First-principles data

- α-cristobalite SiO2(101) with 4.9 single silanols per nm², reaction O-SiMe2(NMe2)* + H2 → O-SiHMe2* + HNMe2 (co-reactant's ligand exchange; following O-H* + SiMe2(NMe2)2 → O-SiMe2(NMe2)* + HNMe2; the grafted Si is bonded to one O of the surface), 1.63 nm² cell: r2SCAN+rVV10 H-N distance at the transition state (a bond that the reaction forms) 1.23 Å, Si-H distance at the transition state (a bond that the reaction forms) 1.89 Å, H-H distance at the transition state (a bond that the reaction breaks) 1.11 Å, Si-N distance at the transition state (a bond that the reaction breaks) 1.88 Å, lower bound on the transition state's imaginary frequency 1226 cm-1